DFT results

| Crystal | Symmetry | Theory | Remark | Mixing enthalpy with respect to P6/mmm TaB$_2$ and P6/mmm WB$_2$ [meV per atom] |
|---|---|---|---|---|
| TaW$_2$B$_6$ | R$\bar{3}$m, #166 | N12 | doubtful: the cell and its end members may not have kept one structure | -7.124 |
| Ta$_2$WB$_6$ | R$\bar{3}$m, #166 | LDA (VWN) | doubtful: it includes the strain energy of another functional's geometry | 7.936 |